Simulation summary

a-InGaZnO₄ obtained at a quenching rate of 270 K ps⁻¹, O atom (of a hydroxyl; neighbours Zn at 2.09 Å (which has 4 O), In at 2.18 Å (5 O), In at 2.23 Å (5 O); H at 1.027 Å; 1.03 Å from the defect) at interstitial H (charge +1; as a hydroxyl; nearest metals In at 2.4 Å, In at 2.6 Å, Zn at 2.8 Å, Zn at 2.8 Å and Ga at 2.8 Å) | r2SCAN (remark: not checked against measurements; a learned potential made the glass; without the cell's charged background, about 0.2 eV higher per unit of positive charge; with the core hole its sign may differ) | initial-state O 1s binding-energy shift (relative to its element's mean in the defect-free film) 0.95 eV | initial-state O 1s binding-energy shift (relative to the same atom without the defect) 1.62 eV